Calculated properties

At the r²SCAN level, a nearest-neighbor $\mathrm{V_{Ti}}$–$\mathrm{H_{i}}$ pair in rutile titania (remark: sensitive to the host's soft mode; the host may rearrange around v_Ti–H_i(+1); the host may rearrange around v_Ti–H_i(0)) shows a metastable ε(+/0) − E$_{v}$ of 0.52 eV. At the r2SCAN+rVV10 with HSE06 band edges level, $\mathrm{Mg_{Ga}}$ in GaAgSiSe$_{4}$ (space group #82) shows an ε(0/-) − E$_{v}$ of 0.14 eV and an E$_{c}$ − ε(0/-) of 2.50 eV. At the r2SCAN with HSE06 band edges level, $\mathrm{Sn_{In}}$ in InZn$_{3}$CuS$_{5}$ (space group #1) (1a (1.0, 0.6, 0.2)) shows a zero-phonon line for hole capture in charge state 0 of 1.43 eV, a relaxation energy for hole capture in charge state 0 of 0.56 eV, an avg. phonon energy (h⁺ capture at q = 0) of 29 meV, a lower bound on the Huang–Rhys factor S for hole capture in charge state 0 of 19.3, a classical hole capture barrier from the configuration coordinate diagram (initial charge 0) of 0.34 eV and a peak photon energy emitted if hole capture by the 0 charge state is radiative of 0.88 eV. According to DD-RSH-CAM, $\mathrm{V_{S}}$ in Ge$_{2}$SiS$_{4}$ (space group #14) (crystallographic site 4e, x/a = 0.25, y/b = 0.54, z/c = 0.41) (remark: further charges may be stable) has an ε(2+/0) − E$_{v}$ of 1.23 eV and an E$_{c}$ − ε(2+/0) of 2.16 eV. At the r²SCAN level, Ba12V4O19 (space group C2/m) shows a closest V–O contact distance of 1.81 Å and a closest Ba–O contact distance of 2.57 Å. According to r2SCAN+rVV10, $\mathrm{V_{Ge}}^{0}$ in ordered GeTe$_{0.75}$Se$_{0.25}$ (space group #160) (9b lattice site, (x, y, z) = (0.16, 0.84, 0.33), Ge-rich chemical potential limit) has a formation energy E$_{f}$ of 0.00 eV. At the HSE level, P on C's site in C (space group Fd-3m) shows an ε(+/0) − E$_{v}$ of 4.69 eV and an E$_{c}$ − ε(+/0) of 0.62 eV. Experiment gives C (diamond, Fd-3m) a defect level below the conduction band of 600 meV (for P, shallow donor) and a defect level below the conduction band of 0.6 eV (for P, donor, approximate). At the r²SCAN level, the (103) surface plane of ErCo2B2 (space group I4/mmm) (Co-terminated, with B beneath) shows a surface energy per unit area of 2.28 J m⁻². According to r²SCAN, the (001) surface plane of BaYMn2O5 (space group P4/mmm) (BaO-terminated, with Mn beneath) has a workfunction of 1.72 eV. At the r²SCAN level, a nearest-neighbor $\mathrm{Cu_{Zn}}$–$\mathrm{Li_{i}}$ pair in wurtzite zinc(II) oxide (space group #186) shows a pairing energy (($\mathrm{Cu_{Zn}}$–$\mathrm{Li_{i}}$)$^{+}$ from $\mathrm{Cu_{Zn}}^{0}$ + $\mathrm{Li_{i}}^{+}$, > 0 is attractive) of 0.23 eV. At the r2SCAN+rVV10 with HSE06 band edges level, $\mathrm{As_{In}}$ in chalcopyrite In$_{0.5}$Al$_{0.5}$As shows a number of unpaired electrons in the +2 charge state of 0.00, a number of unpaired electrons in the +1 charge state of 1 and a number of unpaired electrons in the 0 charge state of 0.00. According to DD-RSH-CAM, $\mathrm{Pb_{Bi}}$ in sillenite bismuth silicon oxide has an ε(+/-) − E$_{v}$ of 1.35 eV and an E$_{c}$ − ε(+/-) of 2.92 eV.